HfSiO4 in I41/amd, B on Si's site next to Si on Hf's site, charge -1, Cs symmetry by PBEsol at r²SCAN's lattice -> ⟨d(B–O)⟩ (defect B, 2 neighbors, 96-site cell, 1 k-point) 1.455 angstrom
MgO (magnesium monoxide) in Fm-3m, cubic, B replacing Mg complexed with an O vacancy defect, charge state +1, Cs symmetry by PBEsol at r²SCAN's lattice -> average distance between the defect B atom and 2 neighboring O atoms 1.426 angstrom